Simulation summary

Ti2WO7 (titanium tungsten oxide) in #2
functional: r2SCAN+rVV10
volume: 11 Å3/atom

Ac2Ni3O9 (actinium nickel oxide) in #197
functional: HSE06
formation energy per atom: -1.7 eV/atom

Zr3Ni4Bi4 in I-42m
functional: HSE06
calculated Eg: 0.7 eV

Li4NbO5 (lithium niobium oxide) in #2
functional: HSE06
calculated min. direct gap: 2.06 eV
mass per unit volume: 3.56 g/cc
energy above the lowest-energy combination of other phases: 125 meV per atom